First-principles data

r²SCAN gives a Zn atom (bonded to 4 O at 1.87 to 2.11 Å) in amorphous form of InGaZnO4 (defect-free, melt-quenched sample 8) (remark: such values missed their lab check; a learned potential made the glass; the sign means little, as η is near 1) a quadrupole coupling C_Q of ⁶⁷Zn of -24.7 MHz and a field-gradient asymmetry η of 0.92.

r²SCAN predicts that a Zn atom (bonded to 4 O; 3.26 Å from the defect) at an O vacancy (charge +2; the missing O was bonded to 2 In and 2 Zn; nearest metals In at 2.0 Å, Zn at 2.4 Å, In at 2.5 Å, Zn at 3.2 Å and Zn at 3.3 Å) in amorphous indium gallium zinc oxide with an atomic ratio of In:Ga:Zn = 1:1:2 (remark: such values missed their lab check; a learned potential made the glass; includes a lasting rearrangement of the glass) has a quadrupole coupling C_Q of ⁶⁷Zn of -26.4 MHz and a field-gradient asymmetry η of 0.67.